With PBEsol, we obtain for neutral V_Ga (site 1 of 5) in Ca2Ga7Ge in P-4m2, no. 115 (30-atom cell, chemical potentials of the pure elements) (remark: doubtful) an E_f of 0.51 eV.
Calculations on a free-standing 2D crystal of Mn3PtS8 in R-3m, no. 166 (1L nanosheet) with LDA yield a net magnetic moment μ of 0.75 μB per atom.
Calculations on neutral N_i in Hf5CrN6 in P2/m, no. 10 (24-atom host supercell) with r2SCAN (remark: doubtful: the result may have an error that comes from the set-up or the analysis) yield a maximum atom-resolved spin moment of 2.118 μ_B.
With r2SCAN+D3(BJ), we obtain for P_Te (site 1 of 2) in Zr3SSe3Te2 in P3m1, no. 156 (1 in every 8 substituted) an energy of substitution of 1.08 eV.
With HSE06, we obtain for a KGdS2(11-20) slab in R-3m, no. 166 (slab thickness = 6.1 Å) (remark: doubtful: it includes the strain energy of another functional's geometry) an E_surf of 0.79 J m⁻².
Calculations on Nb2Te3Se3 in Pm, no. 6 with TM yield an average DOS within approximately ±0.4 eV of the Fermi level of 0.460 states/eV per atom.
Calculations on Nb3CoBi in P21/m, no. 11 with r2SCAN+rVV10 yield an average DOS within approximately ±0.4 eV of the Fermi level of 0.693 states/eV per atom.
Calculations on a MgZn2O3(10-10) slab in P-3m1, no. 164 (slab thickness = 10.4 Å) with HSE06 yield an E_surf of 2.46 J m⁻².
Calculations on a MgCu2Zn4(100) slab in I4/mmm, no. 139 (slab thickness = 9.5 Å) with HSE12s (remark: doubtful) yield a workfunction of 3.89 eV.
Calculations on a Ca5ZnO6(010) slab in C2/m, no. 12 (slab thickness = 10.0 Å) with r2SCAN+D3(BJ) yield an electron affinity (EA) of 1.10 eV.
With r2SCAN+D3(BJ)-ATM, we obtain for Hg_Cd in Rb2CaCdF6 in Fm-3m, no. 225 (1 in every 4 substituted) an energy of substitution of 2.81 eV.
Calculations on a TiMo2RuN4(11-20) slab in P-3m1, no. 164 (slab thickness = 4.3 Å) with PBEsol yield an E_surf of 2.47 J m⁻².
With HSE06, we obtain for S_Se (3-fold site) in a sheet of Bi2Sb2Se3Te3 (1 in every 6 substituted) (remark: doubtful) an electron affinity (EA) of 4.92 eV.
With PBEsol, we obtain for MgRu4FeGa2 in P4/mmm, no. 123 (remark: not the ground state) an average DOS within approximately ±0.4 eV of the Fermi level of 0.831 states/eV per atom, a spin polarization ratio near the Fermi energy of 7.94 % and a maximum atom-resolved spin moment of 2.344 μ_B.
Calculations on a Sr2Cu2CoO2S2(100) slab in I4/mmm, no. 139 (slab thickness = 7.6 Å) with LDA (remark: doubtful: it includes the strain energy of another functional's geometry) yield an E_surf of 1.22 J m⁻².
With PBEsol+U, we obtain for a ScInCrF6(100) slab in C2, no. 5 (slab thickness = 5.8 Å) an ionization potential of 5.39 eV.
Calculations on Cu_Ni in Ru2PtNiAl4 in P4/mmm, no. 123 (1 in every 4 substituted) with HSE06 yield an average DOS within approximately ±0.4 eV of the Fermi level of 0.192 states/eV per atom.
Calculations on the (100) surface of SrMgAu5 in I-4m2 (14.3 Å film) with HSE12 yield an average DOS within approximately ±0.2 eV of the Fermi level of 0.205 states/eV per atom.
Calculations on a Sr2ZnPBi(010) slab in P21/m, no. 11 (slab thickness = 4.5 Å) with r2SCAN yield an E_surf of 0.70 J m⁻².
Calculations on Ca8As4BrClI2 in P2/m, no. 10 with PET-OMat-S (machine-learned potential) yield a cell volume per atom of 29.8 Å³/atom.
With HSE12, we obtain for the (010) surface of AuAg4In in Cmmm (12.5 Å film) a theoretical bandgap of 0.00 eV.
With PBEsol, we obtain for neutral V_W (site 2 of 2) in W3Pt11 in Pm, no. 6 (28-atom host supercell) an average DOS within approximately ±0.4 eV of the Fermi level of 0.770 states/eV per atom.
With PBEsol, we obtain for K4AgCl5 in I4, no. 79 a Debye characteristic temperature from elastic data of 194.8 K.
Calculations on ZnGa2SiAs4 in I-42m, no. 121 with HSE06 yield a harmonic mean of the directional hole effective masses of 0.203 mₑ, a GH of 47.42 GPa, a VRH Young's modulus of 117.1 GPa, a stiffness matrix element C11 of 118.8 GPa, a stiffness matrix element C12 of 49.93 GPa and a stiffness matrix element C13 of 52.29 GPa.